First-principles data

- TiNbMo2 in Imm2: PBE transverse elastic wave velocity in the polycrystal 2.805 km s⁻¹, Debye temperature (elastic) 369.1 K
- Al3InP4 in P-43m: PET-OMat-S (machine-learned potential) transverse elastic wave velocity in the polycrystal 3.734 km s⁻¹, Debye temperature (elastic) 440.5 K
- TiSn3S4Te3Se in Cm: PET-OMAD-S (machine-learned potential) transverse elastic wave velocity in the polycrystal 1.755 km s⁻¹, Debye temperature (elastic) 196.7 K
- CsRbSnCl6 in F-43m: SevenNet-0 (machine-learned potential) transverse elastic wave velocity in the polycrystal 0.938 km s⁻¹, Debye temperature (elastic) 97.46 K
- Sc4Al3Ru in Im-3m: PET-OMat-S (machine-learned potential) transverse elastic wave velocity in the polycrystal 3.779 km s⁻¹, Debye temperature (elastic) 472.2 K
- L12 AgPt3: rev-vdW-DF2 transverse elastic wave velocity in the polycrystal 1.958 km s⁻¹, Debye temperature (elastic) 261.4 K
- TaNb3Mo2 in P-3m1: PET-OMat-S (machine-learned potential) transverse elastic wave velocity in the polycrystal 1.723 km s⁻¹, Debye temperature (elastic) 225.1 K
- Cd2Zn8TeS5Se4 in Pm: Stillinger-Weber (force field) transverse elastic wave velocity in the polycrystal 2.623 km s⁻¹, Debye temperature (elastic) 307.7 K
- Mg3SnSe4 in Pm-3m: WC transverse elastic wave velocity in the polycrystal 2.830 km s⁻¹, Debye temperature (elastic) 330.3 K
- Fe5Ni in Cmmm: PBE transverse elastic wave velocity in the polycrystal 3.016 km s⁻¹, Debye temperature (elastic) 443.1 K
- Ba2SiGeO6 in P21: MACE-MPA-0 (machine-learned potential) transverse elastic wave velocity in the polycrystal 2.405 km s⁻¹, Debye temperature (elastic) 308.5 K
- HfTi2NiSi4 in Pm: PET-OMat-S (machine-learned potential) transverse elastic wave velocity in the polycrystal 2.819 km s⁻¹, Debye temperature (elastic) 377.8 K